MnHfN2 (space group P63mc) by r2SCAN → stabilization energy of the most stable spin configuration found, collinear or not, relative to the trial's own configuration 26.6 meV per magnetic atom, non-collinear energy gain ΔE at fixed cell and atomic positions 40.2 meV per magnetic atom, angle between the closest noncollinear magnetic moments 120 °, stabilisation energy of non-collinear magnetic order with respect to the lowest-energy collinear order 26.6 meV per magnetic atom, energy gain of noncoplanar order over the lowest coplanar or collinear state 0.0 meV per magnetic atom, stabilisation of the most favourable collinear or non-collinear magnetic structure with respect to FM 341 meV per magnetic atom
trigonal Mn$_{3}$Na$_{2}$SiO$_{6}$ (space group P$\bar{3}$1m) by r2SCAN+U → stabilization energy of the most stable spin configuration found, collinear or not, relative to the trial's own configuration 32.5 meV per magnetic atom, non-collinear energy gain ΔE at fixed cell and atomic positions 37.2 meV per magnetic atom, angle between the closest noncollinear magnetic moments 120 °, stabilisation energy of non-collinear magnetic order with respect to the lowest-energy collinear order 29.5 meV per magnetic atom, energy gain of noncoplanar order over the lowest coplanar or collinear state 0.0 meV per magnetic atom, stabilisation of the most favourable collinear or non-collinear magnetic structure with respect to FM 289 meV per magnetic atom
monoclinic La$_{2}$Co$_{3}$O$_{7}$ (lanthanum cobalt oxide) (space group P2$_{1}$) by r2SCAN → stabilization energy of the most stable spin configuration found, collinear or not, relative to the trial's own configuration 0.0 meV per magnetic atom, non-collinear energy gain ΔE at fixed cell and atomic positions 0.0 meV per magnetic atom, stabilisation energy of non-collinear magnetic order with respect to the lowest-energy collinear order 0.0 meV per magnetic atom, energy gain of noncoplanar order over the lowest coplanar or collinear state 0.0 meV per magnetic atom, magnetisation with non-collinear order allowed 0.00 T, net magnetization per magnetic atom after relaxation of the spin directions 0.00 Bohr magnetons
rhombohedral CuMoO$_{2}$ (copper molybdenum oxide) (space group R$\bar{3}$m) by r2SCAN+U → stabilization energy of the most stable spin configuration found, collinear or not, relative to the trial's own configuration 0.0 meV per magnetic atom, non-collinear energy gain ΔE at fixed cell and atomic positions 1.4 meV per magnetic atom, stabilisation energy of non-collinear magnetic order with respect to the lowest-energy collinear order 0.0 meV per magnetic atom, energy gain of noncoplanar order over the lowest coplanar or collinear state 0.0 meV per magnetic atom, stabilisation of the most favourable collinear or non-collinear magnetic structure with respect to FM 38 meV per magnetic atom, magnetisation with non-collinear order allowed 0.00 T
triclinic MnSc$_{2}$O$_{5}$H (space group P1) by r2SCAN+rVV10 → stabilization energy of the most stable spin configuration found, collinear or not, relative to the trial's own configuration 12.8 meV per magnetic atom, non-collinear energy gain ΔE at fixed cell and atomic positions 10.1 meV per magnetic atom, angle between the closest noncollinear magnetic moments 122 °, stabilisation energy of non-collinear magnetic order with respect to the lowest-energy collinear order 12.8 meV per magnetic atom, energy gain of noncoplanar order over the lowest coplanar or collinear state 0.0 meV per magnetic atom, magnetisation with non-collinear order allowed 0.00 T
hexagonal BiFeO$_{3}$ (bismuth iron oxide) (space group P6$_{3}$cm) by r2SCAN+rVV10 → stabilization energy of the most stable spin configuration found, collinear or not, relative to the trial's own configuration 0.0 meV per magnetic atom, non-collinear energy gain ΔE at fixed cell and atomic positions 13.2 meV per magnetic atom, stabilisation energy of non-collinear magnetic order with respect to the lowest-energy collinear order 0.0 meV per magnetic atom, energy gain of noncoplanar order over the lowest coplanar or collinear state 0.0 meV per magnetic atom, stabilisation of the most favourable collinear or non-collinear magnetic structure with respect to FM 214 meV per magnetic atom, magnetisation with non-collinear order allowed 0.00 T
rhombohedral Li$_{2}$MoTcO$_{6}$ (lithium molybdenum technetium oxide) (space group R3) by r2SCAN+U → stabilization energy of the most stable spin configuration found, collinear or not, relative to the trial's own configuration 0.0 meV per magnetic atom, non-collinear energy gain ΔE at fixed cell and atomic positions 0.0 meV per magnetic atom, stabilisation energy of non-collinear magnetic order with respect to the lowest-energy collinear order 0.0 meV per magnetic atom, energy gain of noncoplanar order over the lowest coplanar or collinear state 0.0 meV per magnetic atom, stabilisation of the most favourable collinear or non-collinear magnetic structure with respect to FM 75 meV per magnetic atom, magnetisation with non-collinear order allowed 0.00 T
hexagonal FeF$_{3}$ (iron fluoride) (space group P6/mmm) by r2SCAN+U → stabilization energy of the most stable spin configuration found, collinear or not, relative to the trial's own configuration 8.3 meV per magnetic atom, non-collinear energy gain ΔE at fixed cell and atomic positions 8.8 meV per magnetic atom, angle between the closest noncollinear magnetic moments 120 °, stabilisation energy of non-collinear magnetic order with respect to the lowest-energy collinear order 8.3 meV per magnetic atom, energy gain of noncoplanar order over the lowest coplanar or collinear state 0.0 meV per magnetic atom, stabilisation of the most favourable collinear or non-collinear magnetic structure with respect to FM 132 meV per magnetic atom
orthorhombic MnScMoO$_{4}$ (manganese scandium molybdenum oxide) (space group Imma) by r2SCAN+U → stabilization energy of the most stable spin configuration found, collinear or not, relative to the trial's own configuration 1.5 meV per magnetic atom, non-collinear energy gain ΔE at fixed cell and atomic positions 1.6 meV per magnetic atom, angle between the closest noncollinear magnetic moments 144 °, stabilisation energy of non-collinear magnetic order with respect to the lowest-energy collinear order 1.4 meV per magnetic atom, energy gain of noncoplanar order over the lowest coplanar or collinear state 0.0 meV per magnetic atom, stabilisation of the most favourable collinear or non-collinear magnetic structure with respect to FM 84 meV per magnetic atom
Sr2CuSbO6 (space group Fm-3m) by r2SCAN+U → stabilization energy of the most stable spin configuration found, collinear or not, relative to the trial's own configuration 3.3 meV per magnetic atom, non-collinear energy gain ΔE at fixed cell and atomic positions 0.0 meV per magnetic atom, stabilisation energy of non-collinear magnetic order with respect to the lowest-energy collinear order 0.0 meV per magnetic atom, energy gain of noncoplanar order over the lowest coplanar or collinear state 0.0 meV per magnetic atom, stabilisation of the most favourable collinear or non-collinear magnetic structure with respect to FM 101 meV per magnetic atom, magnetisation with non-collinear order allowed 0.00 T
triclinic W$_{2}$OsFeNa$_{4}$O$_{12}$ (space group P$\bar{1}$) by r2SCAN+U → stabilization energy of the most stable spin configuration found, collinear or not, relative to the trial's own configuration 6.1 meV per magnetic atom, non-collinear energy gain ΔE at fixed cell and atomic positions 0.0 meV per magnetic atom, stabilisation energy of non-collinear magnetic order with respect to the lowest-energy collinear order 0.0 meV per magnetic atom, energy gain of noncoplanar order over the lowest coplanar or collinear state 0.0 meV per magnetic atom, stabilisation of the most favourable collinear or non-collinear magnetic structure with respect to FM 81 meV per magnetic atom, magnetisation with non-collinear order allowed 0.00 T
Cu5FeAlRh5O13 (space group P3m1) by r2SCAN+U → stabilization energy of the most stable spin configuration found, collinear or not, relative to the trial's own configuration 0.0 meV per magnetic atom, non-collinear energy gain ΔE at fixed cell and atomic positions 0.0 meV per magnetic atom, stabilisation energy of non-collinear magnetic order with respect to the lowest-energy collinear order 0.0 meV per magnetic atom, stabilisation of the most favourable collinear or non-collinear magnetic structure with respect to FM 2 meV per magnetic atom
epidote (Ca$_{2}$FeAl$_{2}$Si$_{3}$O$_{13}$H) by r2SCAN+U → stabilization energy of the most stable spin configuration found, collinear or not, relative to the trial's own configuration 0.0 meV per magnetic atom, non-collinear energy gain ΔE at fixed cell and atomic positions 0.0 meV per magnetic atom, stabilisation energy of non-collinear magnetic order with respect to the lowest-energy collinear order 0.0 meV per magnetic atom, energy gain of noncoplanar order over the lowest coplanar or collinear state 0.0 meV per magnetic atom, stabilisation of the most favourable collinear or non-collinear magnetic structure with respect to FM 9 meV per magnetic atom, magnetisation with non-collinear order allowed 0.00 T
trigonal Mn$_{3}$N$_{4}$ (manganese nitride) (space group P$\bar{3}$m1) by r2SCAN+rVV10 → stabilization energy of the most stable spin configuration found, collinear or not, relative to the trial's own configuration 0.0 meV per magnetic atom, non-collinear energy gain ΔE at fixed cell and atomic positions 0.0 meV per magnetic atom, stabilisation energy of non-collinear magnetic order with respect to the lowest-energy collinear order 0.0 meV per magnetic atom, energy gain of noncoplanar order over the lowest coplanar or collinear state 0.0 meV per magnetic atom, stabilisation of the most favourable collinear or non-collinear magnetic structure with respect to FM 11 meV per magnetic atom, magnetisation with non-collinear order allowed 0.51 T
rhombohedral Cu$_{2}$WReO$_{6}$ (copper tungsten rhenium oxide) (space group R$\bar{3}$) by r2SCAN+U → stabilization energy of the most stable spin configuration found, collinear or not, relative to the trial's own configuration 0.0 meV per magnetic atom, non-collinear energy gain ΔE at fixed cell and atomic positions 0.0 meV per magnetic atom, stabilisation energy of non-collinear magnetic order with respect to the lowest-energy collinear order 0.0 meV per magnetic atom, energy gain of noncoplanar order over the lowest coplanar or collinear state 0.0 meV per magnetic atom, stabilisation of the most favourable collinear or non-collinear magnetic structure with respect to FM 103 meV per magnetic atom, magnetisation with non-collinear order allowed 0.00 T
Li4Mn8Fe3AlO16 (space group P-4m2) by r2SCAN+U → stabilization energy of the most stable spin configuration found, collinear or not, relative to the trial's own configuration 17.1 meV per magnetic atom, non-collinear energy gain ΔE at fixed cell and atomic positions 15.0 meV per magnetic atom, angle between the closest noncollinear magnetic moments 123 °, stabilisation energy of non-collinear magnetic order with respect to the lowest-energy collinear order 17.1 meV per magnetic atom, energy gain of noncoplanar order over the lowest coplanar or collinear state 0.0 meV per magnetic atom, stabilisation of the most favourable collinear or non-collinear magnetic structure with respect to FM 215 meV per magnetic atom
monoclinic MnS$_{2}$C$_{2}$N$_{2}$ (space group C2/m) by r2SCAN+rVV10 → stabilization energy of the most stable spin configuration found, collinear or not, relative to the trial's own configuration 0.0 meV per magnetic atom, non-collinear energy gain ΔE at fixed cell and atomic positions 0.0 meV per magnetic atom, stabilisation energy of non-collinear magnetic order with respect to the lowest-energy collinear order 0.0 meV per magnetic atom, energy gain of noncoplanar order over the lowest coplanar or collinear state 0.0 meV per magnetic atom, stabilisation of the most favourable collinear or non-collinear magnetic structure with respect to FM 52 meV per magnetic atom, magnetisation with non-collinear order allowed 0.00 T
alpha-V$_{2}$Cu$_{3}$O$_{8}$ (space group P$\bar{1}$) by r2SCAN+U → stabilization energy of the most stable spin configuration found, collinear or not, relative to the trial's own configuration 0.0 meV per magnetic atom, non-collinear energy gain ΔE at fixed cell and atomic positions 0.0 meV per magnetic atom, stabilisation energy of non-collinear magnetic order with respect to the lowest-energy collinear order 0.0 meV per magnetic atom, energy gain of noncoplanar order over the lowest coplanar or collinear state 0.0 meV per magnetic atom, stabilisation of the most favourable collinear or non-collinear magnetic structure with respect to FM 5 meV per magnetic atom, magnetisation with non-collinear order allowed 0.00 T
hexagonal FeGaO$_{3}$ (iron gallium oxide) (space group P6$_{3}$/mmc) by r2SCAN+U → stabilization energy of the most stable spin configuration found, collinear or not, relative to the trial's own configuration 18.4 meV per magnetic atom, non-collinear energy gain ΔE at fixed cell and atomic positions 23.6 meV per magnetic atom, angle between the closest noncollinear magnetic moments 120 °, stabilisation energy of non-collinear magnetic order with respect to the lowest-energy collinear order 18.4 meV per magnetic atom, energy gain of noncoplanar order over the lowest coplanar or collinear state 0.0 meV per magnetic atom, stabilisation of the most favourable collinear or non-collinear magnetic structure with respect to FM 307 meV per magnetic atom
hexagonal CuFeIn$_{2}$O$_{5}$ (copper iron indium oxide) (space group P$\bar{6}$m2) by r2SCAN+U+rVV10 → stabilization energy of the most stable spin configuration found, collinear or not, relative to the trial's own configuration 13.7 meV per magnetic atom, non-collinear energy gain ΔE at fixed cell and atomic positions 17.8 meV per magnetic atom, angle between the closest noncollinear magnetic moments 120 °, stabilisation energy of non-collinear magnetic order with respect to the lowest-energy collinear order 13.7 meV per magnetic atom, energy gain of noncoplanar order over the lowest coplanar or collinear state 0.0 meV per magnetic atom, stabilisation of the most favourable collinear or non-collinear magnetic structure with respect to FM 214 meV per magnetic atom
Fe2ScIrO6 (space group P-3m1) by r2SCAN → stabilization energy of the most stable spin configuration found, collinear or not, relative to the trial's own configuration 15.9 meV per magnetic atom, non-collinear energy gain ΔE at fixed cell and atomic positions 24.6 meV per magnetic atom, angle between the closest noncollinear magnetic moments 120 °, stabilisation energy of non-collinear magnetic order with respect to the lowest-energy collinear order 15.9 meV per magnetic atom, energy gain of noncoplanar order over the lowest coplanar or collinear state 0.0 meV per magnetic atom, stabilisation of the most favourable collinear or non-collinear magnetic structure with respect to FM 272 meV per magnetic atom
Ba8MgCr2TiRu4O24 (space group P4/mmm) by r2SCAN → stabilization energy of the most stable spin configuration found, collinear or not, relative to the trial's own configuration 2.2 meV per magnetic atom, non-collinear energy gain ΔE at fixed cell and atomic positions 2.1 meV per magnetic atom, angle between the closest noncollinear magnetic moments 151 °, stabilisation energy of non-collinear magnetic order with respect to the lowest-energy collinear order 2.2 meV per magnetic atom, energy gain of noncoplanar order over the lowest coplanar or collinear state 0.0 meV per magnetic atom, stabilisation of the most favourable collinear or non-collinear magnetic structure with respect to FM 197 meV per magnetic atom
tetragonal Mn$_{2}$Os$_{2}$O$_{7}$ (manganese osmium oxide) (space group I4$_{1}$22) by r2SCAN+U → stabilization energy of the most stable spin configuration found, collinear or not, relative to the trial's own configuration 0.0 meV per magnetic atom, non-collinear energy gain ΔE at fixed cell and atomic positions 0.0 meV per magnetic atom, stabilisation energy of non-collinear magnetic order with respect to the lowest-energy collinear order 0.0 meV per magnetic atom, energy gain of noncoplanar order over the lowest coplanar or collinear state 0.0 meV per magnetic atom, stabilisation of the most favourable collinear or non-collinear magnetic structure with respect to FM 124 meV per magnetic atom, magnetisation with non-collinear order allowed 0.00 T
cubic CdMn$_{3}$O$_{4}$ (cadmium manganese oxide) (space group P$\bar{4}$3m) by r2SCAN+U → stabilization energy of the most stable spin configuration found, collinear or not, relative to the trial's own configuration 10.7 meV per magnetic atom, non-collinear energy gain ΔE at fixed cell and atomic positions 12.2 meV per magnetic atom, angle between the closest noncollinear magnetic moments 127 °, stabilisation energy of non-collinear magnetic order with respect to the lowest-energy collinear order 9.3 meV per magnetic atom, energy gain of noncoplanar order over the lowest coplanar or collinear state 0.0 meV per magnetic atom, stabilisation of the most favourable collinear or non-collinear magnetic structure with respect to FM 111 meV per magnetic atom